First-principles data

## reaction SiH2Cl2* → SiH2Cl* + Cl* on Si-terminated C54-TiSi2(111) precovered with 10.3 Cl per nm², cell cross-section 1.36 nm^2
harmonic transition-state theory on rev-vdW-DF2 results
remark: this method missed its lab check on clean surfaces' barriers; the layer has a lower arrangement that the search missed; the surface itself rearranges; counts from the reactant's rearranged layer; may include a further rebuilding of the surface; only an estimate, as no saddle converged
log10 of the reactive sticking coefficient at 300 °C, neglecting site blocking by the layer: -29.3

## adsorbed ruthenium cluster of 4 atoms on single-layer MoS<sub>2</sub>, lowest-energy flat-lying configuration
r2SCAN+rVV10 results
d<sub>min</sub>(Ru-Ru) in the cluster: 2.23 Å
d<sub>min</sub>(S_surf): 2.13 Å
net Bader charge of the cluster: 0.89 e
net Hirshfeld spin moment of the cluster: 2.0 μB
E<sub>adh</sub> (vs. isolated cluster at its as-adsorbed geometry, positive if bound): 5.89 eV

## Cu<sub>2</sub>O(100) with a bridging OH density of 5.6 nm⁻², as a model of the native oxide on Cu, reaction Zr(NMe2)4 → Zr(NMe2)3* + NMe2* (with further changes of bonds; Zr(NMe2)4 = tetrakis(dimethylamido)zirconium), 1.43 nm² supercell, gas pressure 10 Pa
transition-state theory on r2SCAN+rVV10 results
remark: this method missed its lab check on sticking probabilities; crowded by its periodic images; includes a rearrangement of the surface; the saddle may be that of another motion; with estimated vibrations
log10 A (s⁻¹), reaction from the adsorbed state, 250 °C: 13.1
log10 of the first-order rate constant for reaction of the adsorbed species, in s⁻¹, at 250 °C: 7.3

## aqueous wet-etch step in which water, with help from H<sub>3</sub>PO<sub>4</sub>, breaks the Si-O bond of the low-k OSG model Si(CH<sub>3</sub>)(OH)<sub>2</sub>-OSiH<sub>3</sub>, 3 additional explicit water molecules, 1 M etchant, associative mechanism
r2SCAN-D4/SMD//B3LYP-D4 results
remark: this method missed its lab check
free energy of the pre-reaction complex with respect to the isolated reactants at 25 °C: 9.4 kJ mol⁻¹
relative Gibbs energy of TS1 (Si-O formation, 25 °C, separated reactants taken as zero): 79.5 kJ mol⁻¹
ΔG(INT) vs. separated reactants (adduct, 25 °C): 77.5 kJ mol⁻¹
Gibbs free energy of TS2 (Si–O bond cleavage with 2 H transfers) relative to the separated reactants at 25 °C: 88.9 kJ mol⁻¹
G<sub>rel</sub> of the product complex (25 °C, reference: infinitely separated reactants): 29.0 kJ mol⁻¹

## short-circuited VN(111)/Al<sub>0.67</sub>Sc<sub>0.33</sub>N(0001)/VN(111) capacitor with a wurtzite film and V-terminated electrodes, ordered-alloy slab of 8 cation planes, minority cations forming zigzag chains, NaCl-structure VN strained to fit the slab, abrupt single-domain approximation, interface where the polarization points out of the slab
r2SCAN+rVV10 results
remark: not checked against measurements; an electrode reconstructed
surface density of contacts between the film's N and the electrode's V: 3.6 per nm²
minimum N(film)–V(electrode) interatomic distance d<sub>min</sub>: 2.64 Å
mean interfacial bond length between film N and electrode V: 2.64 Å
surface density of contacts between the film's Sc and the electrode's V: 25.3 per nm²
minimum Sc(film)–V(electrode) interatomic distance d<sub>min</sub>: 2.73 Å
mean interfacial bond length between film Sc and electrode V: 3.58 Å

## amorphous In-Ga-Zn oxide (In:Ga:Zn = 1:3:2), O atom (bonded to 2 In, 1 Ga and 1 Zn; 3.49 Å from the defect) at an O vacancy holding one H (charge +1; as H on metal; the missing O was bonded to 1 In, 1 Ga and 1 Zn; nearest metals Zn at 1.8 Å, In at 2.2 Å, Ga at 2.7 Å, Zn at 3.3 Å and Zn at 3.7 Å)
LAK on r2SCAN geometries results
remark: such values missed their lab check; a learned potential made the glass
¹⁷O QCC (C_Q): -2.97 MHz

## the Σ7 (111) twist grain boundary in fcc Al
PBEsol results
remark: the same calculation in r2SCAN missed its lab check
grain boundary formation energy: 0.252 J/m^2

## elemental silicon, palladium at a substitutional site (Pd<sub>Si</sub>), total spin moment of 1 μB in the +1 charge state and 0 μB in the 0 charge state
HISS results
remark: the spin is unsure
ΔQ (+1/0): 2.79 amu^½ Å
largest shift in atomic position between the relaxed +1 and 0 charge states: 0.18 Å

## CuAu-I ordered As<sub>2</sub>GaIn, interstitial chlorine diffusion, an ordered alloy, path: the lowest for long-range travel within one plane, charge +1
HSE06 results
remark: a rival form or path lies close; not checked against measurements
ΔV<sub>m</sub> (> 0 if the migration barrier rises under compression): 3.0 Å3
rate of change of the diffusion barrier with equibiaxial tensile strain in the (001) plane: -50 meV/%
min. dE_m/dε over orientations (uniaxial stress ∥ [100], tetragonal cell, tensile ε > 0): -79 meV/%
maximum strain derivative of the migration barrier over orientations, for tensile strain under uniaxial stress along [100] of the tetragonal cell: 29 meV/%

## the gas-phase reaction In(Me-amd) → In + Me-amd, Me-amd: N,N'-dimethylacetamidinato
PBE0-D3(BJ) results
remark: not checked against measurements; spin-orbit coupling is treated only roughly
ΔH<sub>diss</sub>(298 K) of the bond: 302.4 kJ mol⁻¹
ΔrS(298 K, 1 bar): 122 J/(mol K)

## reaction Rh(CH<sub>3</sub>)F<sub>5</sub>* + H* → RhF<sub>5</sub>* + CH<sub>4</sub>* on the Rh(111) surface
r2SCAN+rVV10//rev-vdW-DF2 results
remark: the same calculation in rev-vdW-DF2 missed its lab check; the energy of spin polarization is rev-vdW-DF2's; may be too high, as its change with spin is borrowed; the saddle is only one stage's, and another may be higher; a much lower path may exist; DFT didn't follow the whole path; the slab's lower magnetic state isn't used
E<sub>act</sub> vs. separately adsorbed reactants: 1.17 eV

## LuAu4 (space group I4/m), r2SCAN structure
HSE06 + Boltzmann transport with a constant mean free path results
remark: the same calculation in r2SCAN missed its lab check
weak-field ordinary Hall coefficient at 295 K with the magnetic field along the a axis: 3.55 ×10⁻¹⁰ m³/C
ordinary part of the weak-field Hall coefficient at 295 K for H//c (R<sub>H</sub> < 0 if electron-like): -0.434 ×10⁻¹⁰ m³/C
directionally averaged low-field Hall coefficient R<sub>0</sub> at T = 295 K: 2.22 ×10⁻¹⁰ m³/C

## germanium-doped HfO<sub>2</sub>, monoclinic P21/c polymorph, 18.8% cation-site doping, 0 GPa, Hf<sub>26</sub>Ge<sub>6</sub>O<sub>64</sub> quasirandom supercell, single configuration
r2SCAN+rVV10 results
remark: not checked against measurements; the monoclinic phase is strongly distorted
mean high-frequency relative permittivity: 4.50

## the gas-phase abstraction Ir(MeCp)(chd) + OH → Ir(cyclo[CH2CHCHCHCHCH])(MeCp) + H2O, chd: 1,3-cyclohexadiene
collision theory for hard spheres 5 Å across results
remark: not checked against measurements; no saddle was found, and the real rate may be far lower; one step's saddle wasn't found in DFT
log10 k<sub>∞</sub> at 100 °C (upper limit, k<sub>∞</sub> in cm³ molecule⁻¹ s⁻¹): -9.3
log10 k<sub>∞</sub> at 200 °C (upper limit, k<sub>∞</sub> in cm³ molecule⁻¹ s⁻¹): -9.2
log10 k<sub>∞</sub> at 300 °C (upper limit, k<sub>∞</sub> in cm³ molecule⁻¹ s⁻¹): -9.2
log10 k<sub>∞</sub> at 400 °C (upper limit, k<sub>∞</sub> in cm³ molecule⁻¹ s⁻¹): -9.1

## α-cristobalite SiO2(101) with 4.9 single silanols per nm², etch step (*O)2SnF2 + H2O(g) → (*O)SnF2(OH) + *OH (H2O breaking the Sn-O back bond; once the site has reacted with 1 HF; Sn in place of the reacting Si atom; the site also has a dative bond to *OH), 1.63 nm² cell
r2SCAN+rVV10 results
remark: charges from the smooth valence density
total Bader charge Q of the gas-derived atoms in the adsorbed-product structure: 0.09 e

## TaN (space group Fm-3m), in shear on (001) along [110], other stresses relaxed
r2SCAN results
remark: in r2SCAN the structure is unstable, or nearly so, even before it's strained
shear force per unit deformed area at 35% shear strain: 23.0 GPa
shear force per unit deformed area at 38.5% shear strain: 25.9 GPa
shear force per unit deformed area at 40.2% shear strain: 26.6 GPa
shear force per unit deformed area at 42% shear strain: 26.7 GPa
shear force per unit deformed area at 42.9% shear strain: 26.4 GPa
shear force per unit deformed area at 43.8% shear strain: 25.1 GPa